Simulation summary

Compound & System & Method & Remark & Total EI cross section (12 eV) [Å²] & Total EI cross section (15 eV) [Å²] & Total EI cross section (20 eV) [Å²] & Total EI cross section (30 eV) [Å²] & Total EI cross section (50 eV) [Å²] & Total EI cross section (70 eV) [Å²] \\
\hline
gaseous BMe(OH)2 & name: dihydroxy(methyl)borane & binary-encounter-Bethe (BEB) theory on Hartree-Fock orbitals with an ωB97M-V threshold & not checked against measurements & 0.0111 & 0.347 & 1.81 & 4.40 & 6.86 & 7.64 \\
gaseous B(CF3)2 & name: bis(trifluoromethyl)boron & binary-encounter-Bethe (BEB) theory on Hartree-Fock orbitals with an ωB97M-V threshold & not checked against measurements & 0.0984 & 0.272 & 0.852 & 3.51 & 7.01 & 8.64 \\
gaseous GeCl3(OSiMe3) & name: trichloro(trimethylsiloxy)germane & binary-encounter-Bethe (BEB) theory on Hartree-Fock orbitals with an ωB97M-V threshold & not checked against measurements & 0.355 & 2.00 & 7.62 & 15.7 & 22.5 & 24.0 \\
gaseous CaBr2 & name: calcium dibromide & binary-encounter-Bethe (BEB) theory on Hartree-Fock orbitals with an ωB97M-V threshold & not checked against measurements & 1.20 & 3.86 & 7.12 & 10.4 & 12.2 & 11.9 \\
gaseous IrO2Cl2 & name: dichlorodioxoiridium & binary-encounter-Bethe (BEB) theory on Hartree-Fock orbitals with an ωB97M-V threshold & not checked against measurements; its ionization threshold is unsure; Hartree-Fock's electronic state may differ from DFT's & 0.105 & 0.974 & 3.34 & 7.30 & 11.0 & 12.0 \\
gaseous SnF4(NHMe2) & name: (dimethylamine)tetrafluorotin & binary-encounter-Bethe (BEB) theory on Hartree-Fock orbitals with an ωB97M-V threshold & not checked against measurements & 0.00800 & 0.219 & 1.88 & 6.23 & 10.8 & 12.6 \\
gaseous AlBr3(OMe2) & name: tribromo(dimethyl ether)aluminium & binary-encounter-Bethe (BEB) theory on Hartree-Fock orbitals with an ωB97M-V threshold & not checked against measurements & 0.851 & 3.84 & 8.76 & 15.3 & 20.2 & 20.9 \\
gaseous In(SiCl3)Cl2 & name: dichloro(trichlorosilyl)indium & binary-encounter-Bethe (BEB) theory on Hartree-Fock orbitals with an ωB97M-V threshold & not checked against measurements & 0.221 & 2.04 & 7.00 & 13.7 & 19.2 & 20.4 \\
gaseous SnH2Cl2 & name: dichlorodihydridotin & binary-encounter-Bethe (BEB) theory on Hartree-Fock orbitals with an ωB97M-V threshold & not checked against measurements & 0.0744 & 1.28 & 4.06 & 7.62 & 10.2 & 10.5 \\
gaseous MoCl6 & name: molybdenum hexachloride & binary-encounter-Bethe (BEB) theory on Hartree-Fock orbitals with an ωB97M-V threshold & not checked against measurements; Hartree-Fock's electronic state may differ from DFT's & 0.286 & 2.30 & 7.50 & 14.7 & 20.6 & 21.7 \\
gaseous OsOCl4 & name: tetrachlorooxoosmium & binary-encounter-Bethe (BEB) theory on Hartree-Fock orbitals with an ωB97M-V threshold & not checked against measurements; its ionization threshold is unsure; Hartree-Fock's electronic state may differ from DFT's & 0.185 & 1.51 & 5.18 & 10.7 & 15.6 & 16.7 \\
gaseous SiF3 & name: silicon trifluoride & binary-encounter-Bethe (BEB) theory on Hartree-Fock orbitals with an ωB97M-V threshold & not checked against measurements; may be wrong, to judge by measurements & 0.0874 & 0.260 & 0.602 & 2.13 & 3.88 & 4.64 \\
gaseous HfCl4(thf) & name: tetrachloro(tetrahydrofuran)hafnium & binary-encounter-Bethe (BEB) theory on Hartree-Fock orbitals with an ωB97M-V threshold & not checked against measurements; Hartree-Fock's electronic state may differ from DFT's & 0.301 & 2.61 & 8.59 & 17.1 & 24.4 & 26.1 \\
gaseous GeH(OH)3 & name: trihydroxygermane & binary-encounter-Bethe (BEB) theory on Hartree-Fock orbitals with an ωB97M-V threshold & not checked against measurements & 0.0304 & 0.392 & 1.86 & 4.54 & 7.10 & 7.96 \\
gaseous Al(nPr)Cl2 & name: dichloro(propyl)aluminium & binary-encounter-Bethe (BEB) theory on Hartree-Fock orbitals with an ωB97M-V threshold & not checked against measurements & 0.214 & 1.70 & 5.70 & 11.2 & 15.7 & 16.5 \\
gaseous SnF2Cl & name: chlorodifluorotin & binary-encounter-Bethe (BEB) theory on Hartree-Fock orbitals with an ωB97M-V threshold & not checked against measurements & 0.0959 & 0.525 & 1.98 & 4.53 & 6.86 & 7.58 \\